Within vdW-DF3-opt1, a slab cut parallel to the (110) plane of InAuMg (about 9 Å thick, with Cu for the outermost Au) is found to have a mean density of states in a window of roughly ±0.2 eV centred on E_F of 0.384 states/eV per atom.
Within HISS, a slab cut parallel to the (11-20) plane of MoScC2 (about 8 Å thick (on the ordered crystal's own axes), with Y for the outermost Sc) is found to have a total magnetic moment per atom of 0.1 μ_B/atom.
The O_i× defect in tetragonal AgIrRu6 (space group P4/mmm) (32-atom cell, from the pure elements) was studied in r2SCAN+rVV10, where its E_form equals -0.2 eV.
The V_Y× defect (site 2 of 4) in hexagonal In3CoY8 (space group P6_3mc) (24-atom cell) was studied in hybrid DFT (HSE06), where its calculated occupied-unoccupied gap equals 0.000 eV.
Within DFT (PBEsol), trigonal Ag2Pt(10-11) surface (space group P-3m1) (9.2 Å film) is found to have a work function φ of 4.8 eV.
Within hybrid DFT (HSE06), monoclinic InAgSTe(010) surface (space group Cc) (13.0 Å film) is found to have a calculated smallest direct gap of 1.850 eV.
The V_Ga× defect in tetragonal GaIn2Zr (space group P4/mmm) (32-atom cell) was studied in DFT (r2SCAN), where its average outward displacement of the defect's nearest neighbors equals -0.028 Å and its largest host-atom relaxation distance equals 0.132 Å.
A neutral N-on-C antisite in Sc4CNSe2 (space group P2/m) (32-atom cell, from the pure elements) was studied in hybrid DFT (HSE06) (remark: doubtful: it includes the strain energy of another functional's geometry), where its E_form equals -1.7 eV.